Within r2SCAN+rVV10, wurtzite AlN with Sb on 4.17% of the cation sites (stress-free, one quasi-random Al46Sb2N48 cell, single domain) (remark: not checked against measurements) is found to have a piezoelectric constant e33 of 1.07 C/m², a piezoelectric constant e31 of -0.49 C/m², a piezoelectric constant e15 of -0.18 C/m² and a piezoelectric constant e31,f of a clamped film of -0.80 C/m².
NH2 on hydroxylated α-Al2O3(0001) with 15.3 bridging OH per nm² (coverage 0.73 per nm², intact) was studied in ωB97M-V//r2SCAN+rVV10 (remark: not checked against measurements), where its adsorption energy (negative if bound) equals -0.39 eV.
Within ωB97M-V//ωB97X-D3(BJ), the gas-phase dissociation BCl2(OiPr)⁺ → BCl(OiPr) + Cl⁺ (remark: not checked against measurements) is found to have a dissociation energy at 0 K of 7.85 eV.
Within ωB97X-D3(BJ), the transition state for the gas-phase silylation reaction Pt(CH2CHCH2)2 + SiH4 → Pt(CH2CHCH2)(SiH3) + CH3CHCH2 (singlet path) is found to have a Pt-C distance (breaking bond) of 2.19 Å, a Pt-C Mayer bond order (breaking bond) of 0.65, a H-Si distance (breaking bond) of 2.30 Å, a H-Si Mayer bond order (breaking bond) of 0.17, a Pt-Si distance (forming bond) of 2.35 Å and a Pt-Si Mayer bond order (forming bond) of 0.86.
P21/c ZrO2 with 9.38% of the cations replaced by Mn, charge-balanced by O vacancies at 4.69% site concentration (stress-free, one quasi-random Zr29Mn3O61 cell) was studied in r2SCAN+rVV10 (remark: not checked against measurements; a more distorted form of the stress-free polar phase is lower), where its energy relative to the polar Pca21 phase equals -22.6 meV per formula unit.
substitutional S on Al sites at the Al3Sc(111)/TiN(111) interface (N-terminated TiN) (substituting on the most compressed Al site, one solute atom per 0.87 nm², matched at 1:4 surface cells, rotated by 0°, TiN strained by -3.4% and -3.4%) was studied in r2SCAN (remark: not checked against measurements; an idealized interface, with no sites tried inside the TiN), where its segregation energy from a substitutional site in bulk Al3Sc (negative if bound) equals -0.52 eV.
Within RPBE//r2SCAN+rVV10, the reaction O-H* + MoOCl4 → O-MoCl4(OH)* on H/O/TiN(111) with a full O layer on the next-layer N sites and an H:O ratio of 1:3, H sitting on O (0.93 nm² cell) (remark: not checked against measurements) is found to have a reaction energy (from the separated reactants to the adsorbed products) of -0.23 eV.
Within transition-state theory on CCSD(T)//PBE0-D3(BJ), the gas-phase reaction BMe3 + H2O → BMe2(OH) + CH4 (remark: not checked against measurements; the barrier from the reactants' complex may be much higher) is found to have a log10 of the rate per molecule in s⁻¹ under 100 Pa of the co-reactant (200 °C) of -8.4, a log10 of the rate per molecule in s⁻¹ under 100 Pa of the co-reactant (300 °C) of -6.5 and a log10 of the rate per molecule in s⁻¹ under 100 Pa of the co-reactant (400 °C) of -5.1.